RuS2 + S⁻ channel of DEA to gaseous RuS3 / B2GP-PLYP-D3(BJ)//ωB97X-D3(BJ) (remark: not checked against measurements; the double hybrid and the other functionals disagree; a ground state's spin is unsure) / thermodynamic threshold energy at 0 K 2.75 eV
adsorbed CH3Cl on bare Cu(111), molecular adsorption, coverage 1.14 nm⁻² / r2SCAN+rVV10 / net QTAIM charge of the adsorbate 0.02 e / work function shift upon adsorption -0.81 eV
α-cristobalite SiO2(101) surface with 4.9 single silanols/nm², etch step (*O)3Si(OCH3) + HCl(g) → (*O)2SiCl(OCH3) + *OH (HCl breaking the Si-O back bond), simulation cell of 1.63 nm² / r2SCAN+rVV10 / ΔE_ZPE, adsorbed reactant to TS 0.07 eV / ZPE correction to ETS (referenced to the separated reactants) 0.12 eV / ZPE correction to E_ads (before reaction) 0.05 eV / zero-point energy correction to the reaction energy relative to the separated reactants 0.12 eV
bcc Mo(110)/N (3.6 atoms/nm²)/bcc Mo(110) interface, stack given from the bottom upwards, close-packed rows aligned / PBEsol (remark: the same calculation in r2SCAN missed its lab check; an idealized interface) / interface-stack work of separation, weakest plane 5.15 J/m2
1,3-cyclohexadiene adsorbed on Rh(111), chd: 1,3-cyclohexadiene / detailed balance with unit sticking on rev-vdW-DF2 (remark: this method missed its lab check on binding energies) / log10 of the rate constant for desorption in s⁻¹ at 200 °C -7.2 / log10 of the rate constant for desorption in s⁻¹ at 300 °C -2.7 / log10 of the rate constant for desorption in s⁻¹ at 400 °C 0.3
tantalum impurity at the Σ5 (210)[001] symmetric tilt boundary in fcc iridium, Ir-site substitution, solute areal density 1.21 nm⁻² / PBEsol+SOC + Landauer transport (remark: the same calculation in r2SCAN missed its lab check on pure metals' clean boundaries; may not be converged) / ΔRA relative to the clean boundary 0.074 fΩ m² / area-normalized resistance 0.570 fΩ m² / electron reflection coefficient R (mean) 52.7 % / ballistic Landauer conductance per unit area 0.9246 ×10¹⁵ S/m²
added Mg atom in a-Al3O3N, Fermi energy at midgap / r2SCAN+rVV10 on r2SCAN geometries (remark: not checked against measurements; a learned potential made the glass) / most stable charge state 2 e
[Co(C6H5O7)(OH)(H2O)2]²⁻(aq), distorted octahedral, quartet, ligand bound by 1 alcohol OH and 2 carboxyl O, protonated at coordinated alcohol O; ligand, in any protonation state: citrate / ωB97M-V/SMD//B3LYP-D4 with no outer waters / IAO partial charge of Co 1.38 e / intrinsic atomic orbital charge on the citrate ligand -2.68 e / IAO charge per coordinated H2O (avg.) 0.02 e / OH ligand charge (IAO) -0.74 e / partial charge on the most positive H atom from intrinsic atomic orbital analysis 0.429 e / net spin population (α − β) on Co 2.76
gas-phase reaction BiH2Me → BiH + CH4 / ωB97M(2)//PBE0-D3(BJ) (remark: not checked against measurements; spin-orbit coupling is treated only roughly) / reaction enthalpy ΔHr at T = 298 K -28.1 kJ/mol
direct dissociation of CN* to adsorbed C and adsorbed N over Ni(111) / rev-vdW-DF2 (remark: this method missed its lab check) / forward barrier Ea,fwd, referenced to the adsorbed reactant 1.86 eV
clean (100) surface of TiN, reaction Mo(PhEt)2 → Mo(PhEt)* + PhEt* (Mo(PhEt)2 = bis(ethylbenzene)molybdenum) at a full inhibitor layer of pyridine (bound by pyridine → C5H4N* + ½ H2; 4.5 per nm²), less one molecule per cell,, A = 1.78 nm² per cell / optB88-vdW//r2SCAN+rVV10 (remark: not checked against measurements; a structure isn't fully relaxed; from a constrained structure, not a true saddle) / apparent barrier (transition state vs. separated reactants) 4.41 eV / shift of the transition-state energy by the inhibitor, inhibited less uninhibited surface, each at its best site 4.57 eV
reaction Rh(CH3C(O)CHC(CH2)O)(CO)2* → Rh(CO)2* + CH3C(O)CHC(CH2)O* on Si-terminated MnP-type RhSi(011) (axes b < a < c) / harmonic transition-state theory on r2SCAN+rVV10//rev-vdW-DF2 (remark: the same calculation in rev-vdW-DF2 missed its lab check on barriers; only an estimate, as no saddle converged) / log10 of the forward rate coefficient in s⁻¹ at 200 °C 11.9 / log10 of the forward rate coefficient in s⁻¹ at 300 °C 12.1 / log10 of the forward rate coefficient in s⁻¹ at 400 °C 12.2 / lg(k_rev/s⁻¹) at 300 °C, site-normalised, unit coverages 2.9
a-InGaZnO4 obtained at a quenching rate of 270 K ps⁻¹, Ga atom (bonded to 5 O at 1.86 to 2.05 Å), defect-free quenched configuration #4 / r²SCAN (remark: such values missed their lab check; a learned potential made the glass) / quadrupole interaction constant C_Q of the ⁷¹Ga nucleus 7.5 MHz / ηQ 0.10
tetragonal P4mm BaTiO3(001) ferroelectric capacitor with Pt(001) electrodes under short-circuit boundary conditions, 13 cation planes thick, ending in TiO2, fcc Pt strained to fit the film, abrupt single-domain model / spin-polarized r2SCAN+rVV10 on geometries relaxed without spin (remark: the same calculation in HSE06 missed its lab check; carriers spilled into the film in r2SCAN+rVV10, so barriers and fields reflect a pinned band edge, not the interface) / electron SBH at the interface on the tail side of the polarization vector 0.24 eV / electron Schottky barrier height with polarization pointing toward the interface -0.29 eV / Φp (P pointing away from the interface) 1.97 eV / hole SBH at the interface on the head side of the polarization vector 2.50 eV
NiAs-type nickel bismuthide, single-crystalline, specularity parameter p = 0, average over crystal orientations / r2SCAN+SOC + a Boltzmann size-effect model (remark: not checked against measurements; its bulk resistivity comes from a calculation that missed its lab check) / resistivity at 295 K for a film thickness of 5 nm 24.2 uOhm cm / resistivity at 295 K for a film thickness of 10 nm 19.1 uOhm cm / resistivity at 295 K for a film thickness of 20 nm 16.3 uOhm cm / resistivity at 295 K for a film thickness of 50 nm 14.7 uOhm cm
hydroxylated m-HfO2(-111) with singly coordinated and bridging OH at 2.3 and 2.3 per nm² respectively, after HF adsorption of 4.6 per nm², removal of one surface atom as HfF4(g), surface area of 1.31 nm² per cell / rev-vdW-DF2//r2SCAN+rVV10 (remark: not checked against measurements; a rebuilt layer, which a real surface needn't reach; an upper bound) / E_removal (easiest site found, any ligands from the surface) 7.31 eV
gaseous dibromosilane (SiH2Br2), Br atom (bonded to Si; one of 2 alike), isolated molecule / r2SCAN+rVV10 / Br–Si bond length 2.20 Å
amorphous Ga-Zn oxide (Ga:Zn = 5:1), Ga atom (neighbours O at 1.85, 1.85, 1.86 and 1.87 Å; nearest metal Ga at 2.75 Å; 4.58 Å from the defect) at an O vacancy (charge +1; the missing O was bonded to 3 Ga; nearest metals Ga at 1.7 Å, Ga at 1.7 Å, Ga at 1.9 Å, Ga at 3.2 Å and Zn at 3.3 Å) / r²SCAN (remark: a learned potential made the glass; this form is never the stable one in HSE06) / s contribution to the local spin moment in the PAW sphere 0.004 electrons / p-orbital spin population in the atom's PAW sphere 0.003 electrons / on-site d spin population (PAW sphere) 0.000 electrons
reaction Ta((CH3)3CN)(N(CH3)2)3(NH2)* → Ta((CH3)3CN)(N(CH3)2)2(NH2)* + N(CH3)2* on N-terminated ε-TaN(10-11) / RPBE//rev-vdW-DF2 (remark: this method puts whole depositions too far uphill) / reaction energy E_rxn, non-interacting separate adsorbates -1.02 eV
HfF4(100) slab with one more HfF4 unit, reaction Hf* + F* + Hhfac(g) → Hf(hfac)* + HF(g) at the added Hf atom (originally bonded to 6 F), surface area of 1.52 nm² per cell / ωB97M-V//r2SCAN+rVV10 (remark: not checked against measurements) / reaction energy ΔE for taking up the ligand -0.72 eV
Si dangling bond (backed by three N) with added H near the interface of SiO2 on Si3N4, 6.8 Å from interface 1 on the amorphous Si3N4 side / r²SCAN (remark: one site in one model; a nearby site is lower; a lower state of another sort isn't counted; a lower structure may be missing; not checked against measurements) / Eb(H) at constant q = 0 (vs. free H atom, Eb > 0 means bound) 3.79 eV
Al(Me-amd)Cl* → Al(Me-amd)* + Cl* on the Al/Co-terminated CoAl(110) surface, Me-amd: N,N'-dimethylacetamidinate / harmonic transition-state theory on rev-vdW-DF2 (remark: this method missed its lab check on barriers) / log10 of the forward rate coefficient in s⁻¹ at 200 °C 11.2 / log10 of the forward rate coefficient in s⁻¹ at 300 °C 11.5 / log10 of the forward rate coefficient in s⁻¹ at 400 °C 11.7 / lg(k_rev/s⁻¹) at 300 °C, site-normalised, unit coverages 10.1
AlHCp adsorbed on Al/Ni-terminated NiAl(110) / rev-vdW-DF2 (remark: some starts fell apart, so it may be short-lived) / shortest Al–Ni bond length between adsorbate and surface 2.45 Å / nearest-neighbour distance from adsorbate Al to surface Al 2.67 Å / shortest H–Al bond length between adsorbate and surface 1.71 Å / longest aluminum-carbon bond length in the adsorbate 2.50 Å / longest intra-adsorbate C-C bond length 1.44 Å / aluminum–hydrogen bond length in the adsorbate 1.84 Å
amorphous In-Ga-Zn oxide (In:Ga:Zn = 5:1:6), In atom (neighbours O at 2.01, 2.09, 2.12 and 2.18 Å; nearest metal Zn at 2.92 Å; 2.03 Å from the defect) at an O vacancy (charge +1; the missing O was bonded to 2 In, 1 Ga and 1 Zn; nearest metals Ga at 1.8 Å, In at 2.0 Å, Zn at 2.4 Å, In at 2.7 Å and In at 3.6 Å) / r²SCAN (remark: a learned potential made the glass; this form is never the stable one in HSE06) / s contribution to the local spin moment in the PAW sphere 0.023 electrons / p-orbital spin population in the atom's PAW sphere 0.028 electrons / on-site d spin population (PAW sphere) 0.017 electrons
O vacancy near the interface of a SiO2 layer on the polar faces of GaN, 1.2 Å into the amorphous SiO2 from interface 1, the Ga face, (0001), of GaN against SiO2, at a site bonded to 1 Ga + 1 Si, Fermi level at the VBM of GaN, against O2 molecules / HSE06 (remark: one site in one model; not checked against measurements) / E_f (q = +2) 0.39 eV / E_f (q = +1) 3.00 eV / E_f (q = 0) 5.04 eV
interstitial B at the (211) twin boundary in θ-CuAl2, solute concentration per unit boundary area: 1.36 nm⁻² / r²SCAN (remark: not checked against measurements; may include another fault beside the boundary) / E_seg (best site, relative to the matching site in bulk CuAl2, negative if bound) -0.62 eV
P-doped Si3Ge (P-4m2, 1.56% of Ge sites substituted, 1.9×10²⁰ cm⁻³), chemically ordered alloy, periodic neutral impurities, r2SCAN lattice of the undoped host, spin-orbit coupling neglected / TASK on r2SCAN geometries (remark: not checked against measurements) / Fermi level relative to the conduction band minimum in the rigid-band model of the undoped host with the same number of electrons 0.267 eV / rigid-band density of states at the Fermi level of the undoped host at the same electron concentration 1.8e+21 per eV per cm³
Si0.5Ge0.5(100)-(2×1), with one H on each dimer atom, etch step H(g) → H (on its neighbour Ge), with the surface's Ge-Ge parted (the first reaction of H• near the Ge-Ge back bond of (*Ge)2(*SiH)GeH), 1.22 nm² cell / r2SCAN+rVV10 (remark: one random arrangement of the alloy) / bond distance of the new Ge–H bond in the final state 1.56 Å
polar Pca2₁ phase of HfO2 with 3.12 cat.% Mn and compensating vacancies on 1.56% of O sites, fully relaxed Hf31MnO63 supercell, one special quasi-random structure / r²SCAN (remark: not checked against measurements) / computed energy gap (counting any defect levels) 2.3 eV
O-deficient monoclinic HfO2 (P21/c) with 1.56% of O sites vacant and uncompensated, constrained to polar-phase (111) (ε_biaxial = +2%), own most stable orientation, Hf32O63 per cell / r2SCAN+rVV10 / mean Bader net atomic charge on hafnium 2.68 e / mean Bader net atomic charge on oxygen -1.36 e
aqueous conversion of [TaOCl(OH)3(H2O)]⁻ (octahedral, singlet) to [TaCl(OH)5]⁻ (octahedral, singlet), liquid water as the balancing species / ωB97M-V/SMD//B3LYP-D4 with 12 explicit outer waters and a learned potential's vibrations (remark: not checked against measurements; unsure by about 10 kJ/mol) / standard free energy change ΔG° at 25 °C 8.0 kJ/mol
V_O near the a-Hf0.5Zr0.5O2/a-SiO2 interface, at a depth of 0.3 Å in amorphous Hf0.5Zr0.5O2 from interface 1, with 1 Si and 1 Zr nearest neighbors / TASK (remark: one site in one model; a metastable level in HSE06; a lower structure may be missing; the same calculation in HSE06 missed its lab check) / +2/+1 trap level above the valence band edge of amorphous Hf0.5Zr0.5O2 3.96 eV